Calculated properties

WRu2Zn (Fm-3m, No. 225), at a pressure of 2.5 GPa by PET-OMat-S (machine-learned potential) → lowest ω_opt(Γ) (< 0 if imaginary) 131.8 cm-1
AgTaWMo (Pm) by PBEsol → lowest ω_opt(Γ) (< 0 if imaginary) 65.29 cm-1